Task: estimate the HSE06 result for Ca8 Ga12 O27 (space group #38).
Answer: formation energy -2.3 eV/atom

Q: What does HSE06 give for ordered Cs1.5Li0.5Ge2O5 (space group #113)?
A: The magnetization M is 0.0 μB per atom.